Computed values

Compound	Case	Method	Remark	Result
splitting of surface-bound RhF into adsorbed rhodium and fluorine atoms on Rh(111)	-	r2SCAN+rVV10//rev-vdW-DF2	this method puts whole depositions too far uphill; the slab's lower magnetic state isn't used	ΔE_r (each adsorbed species calculated separately) 0.53 eV
CH2NC(CH3)NC + O → CHNC(CH3)NC + OH reaction with all species adsorbed on Ir(111)	-	optB88-vdW//rev-vdW-DF2	not checked against measurements	ΔE_r (each adsorbed species calculated separately) 0.15 eV
reaction Cu(acac)2* + H* → Cu(acac)* + Hacac* on Al-terminated θ-CuAl2(001)	Hacac: acetylacetone (enol), acac: acetylacetonate	rev-vdW-DF2	this method puts whole depositions too far uphill; a bond is so stretched that an adsorbate may be little more than its pieces; the surface itself rearranges	ΔE_r (each adsorbed species calculated separately) -0.86 eV
loss of one O atom from adsorbed CH3C(O)CHCCH to the Mo(321) surface, leaving CH3CCHCCH* and O*	-	RPBE//rev-vdW-DF2	not checked against measurements	ΔE_r (each adsorbed species calculated separately) -1.11 eV
(001)-(2×1) surface of Si, clean away from the reaction site	reaction SiH3* → SiH2* + H* (decomposition of an adsorbed fragment; the group's H moves to a surface Si atom that is three or more bonds from its site, and its Si atom bonds to a surface Si atom that is two bonds from its site) at the two atoms of one dimer (Si-SiH3 and Si-H), 2.36 nm² cell	r2SCAN+rVV10	not checked against measurements; a bare dimer is flat rather than buckled in some state	reaction energy (negative = exothermic) -0.71 eV; ΔE_r (product at best site found) -0.90 eV
OH-terminated amorphous HfO2 (6.7 OH nm⁻²)	reaction MeSO3H → O3SMe* + H* (by O-H scission; MeSO3H = methanesulfonic acid), 1.19 nm² cell	HSE06-D3(BJ)//r2SCAN+rVV10	not checked against measurements; one patch of a glass that a learned potential made	final-state energy with products adsorbed, relative to reactants at infinite separation -2.18 eV
elementary step Rh(C2H4)2* → Rh(C2H4)* + C2H4* on Si-terminated RhSi(011) in the MnP structure (b < a < c setting)	-	RPBE//rev-vdW-DF2	this method puts whole depositions too far uphill	ΔE_r (each adsorbed species calculated separately) -0.22 eV
SiOCH model surface of methylated a-SiO2 (2.8 Si-CH3/nm², 1.4 OH/nm²)	reaction [C2H3O2]* + RuCpEt(CO)2 → [C2H3O2]Ru(C5H5)Et(CO)* + CO (RuCpEt(CO)2 = dicarbonyl(cyclopentadienyl)(ethyl)ruthenium) at a full inhibitor layer of acetic acid (bound by AcOH + OH* → C2H3O2* + H2O; 0.7 per nm²), 1.45 nm² cell	r2SCAN+rVV10	not checked against measurements; one patch of a glass that a learned potential made; the slab may have a lower form	final-state energy with products adsorbed, relative to reactants at infinite separation 1.43 eV; reaction energy from the separated reactants to the separated products 1.66 eV
the reaction CCC* → C2* + C* on Ru(0001)	-	optB88-vdW//rev-vdW-DF2	not checked against measurements	ΔE_r (each adsorbed species calculated separately) -0.25 eV
reaction dmap* → CH3N(CH3)CH2C(CH3)O* + H* on Si-terminated NiSi2(111)	dmap: 1-dimethylamino-2-propoxide	optB88-vdW//rev-vdW-DF2	not checked against measurements	ΔE_r (each adsorbed species calculated separately) 0.57 eV
clean W(110) surface	reaction HfCp2Me2 → Hf(C5H5)2Me* + Me* (HfCp2Me2 = bis(cyclopentadienyl)dimethylhafnium), 1.13 nm² cell	RPBE//r2SCAN+rVV10	not checked against measurements	final-state energy with products adsorbed, relative to reactants at infinite separation -0.18 eV
stepped (0001) surface of 4H-SiC (bilayer step height), all other surface sites capped by H	reaction F* + H* → HF(g) (recombinative desorption) at an atom of a step's edge and a top atom bonded to it (C-F and Si-H), 2.62 nm² cell	ωB97M-V//r2SCAN+rVV10	not checked against measurements	reaction energy to the separated products 1.44 eV; surface reaction energy excluding product desorption 0.89 eV; E_des of the gaseous product 0.55 eV
the reaction MoO2Br2* + SiI3* → MoO2Br* + SiBrI3* on Si-terminated tetragonal MoSi2(112)	-	RPBE//rev-vdW-DF2	this method puts whole depositions too far uphill; the surface itself rearranges	ΔE_r (each adsorbed species calculated separately) 0.23 eV
the reaction CHOH* → COH* + H* on Al/Sc-terminated Al3Sc(111)	-	optB88-vdW//rev-vdW-DF2	not checked against measurements	ΔE_r (each adsorbed species calculated separately) 0.51 eV
dissociation of adsorbed Al(N(CH3)3) into adsorbed Al and adsorbed N(CH3)3 on Al/Ni-terminated NiAl(110)	-	optB88-vdW//rev-vdW-DF2	this method puts whole depositions too far uphill	ΔE_r (each adsorbed species calculated separately) 0.32 eV
the reaction MoO2(NH3)Cl2* → MoO2(NH2)Cl2* + H* on Mo/N-terminated β-Mo2N(001)	-	optB88-vdW//rev-vdW-DF2	this method puts whole depositions too far uphill	ΔE_r (each adsorbed species calculated separately) 0.34 eV